When dilute-limit Sc incorporation in monoclinic Ti₅MoN₆ (C2/m, #12) is calculated with r2SCAN (remark: it replaces Mo; with a chemical potential of 0.0 eV for the replaced atom), the E_sol relative to the pure solute element is -3.55 eV. We ran r2SCAN+rVV10 with HSE06 band edges on Se_{Al} in monoclinic Ag₂Al₂Te₃Se (C2, #5) and found that its emission FWHM at 300 K for electron capture in charge state 0 is 0.33 eV. When v_{Zr} in orthorhombic ZrO₂ (Pca2₁, #29) is calculated with r2SCAN with HSE06 band edges (remark: further charges may be stable), the emission FWHM at 300 K for electron capture in charge state -1 is 0.84 eV. When v_{In} in trigonal Cu₂ScInO₄ (P3̄m1, #164) (Δμ at the growth limit of lowest defect ΔH_f) is calculated with r2SCAN with HSE06 band edges (remark: further charges may be stable), the formation energy at the VBM for charge state -2 is 5.97 eV and the formation energy at the VBM for charge state -3 is 7.11 eV. When the monoclinic Sr₂P₆O₁₇ (0 0 1) surface (P2₁, #4) (top layer O, then PO₃ (out of PO₄), a half-occupied layer of P, O (out of PO₄) and Sr, from the bulk band edges) is calculated with HSE06, the valence band maximum below the vacuum level is 8.83 eV. We ran HSE06 on v_{O} in trigonal SrCa₂O₃ (P3̄m1, #164) (Wyck. 1b, frac. coords. 0 0 0.5) (remark: further charges may be stable) and found that its double donor level (2+/+) above E_v is 2.28 eV, its double donor level (2+/+) below E_c is 2.72 eV, its donor level (+/0) above E_v is 3.85 eV and its donor level (+/0) below E_c is 1.15 eV. When the (01-18) surface of MgHgS2 (R3m) (ending in MgHgS2 over MgHgS2, from the bulk band edges) is calculated with r2SCAN, the valence band maximum below the vacuum level is 6.07 eV. When the orthorhombic KY(SeO₃)₂ (1 0 1) surface (Pnma, #62) (top layer O, then 2 K, from the bulk band edges) is calculated with HSE06, the conduction band minimum below the vacuum level is 0.68 eV.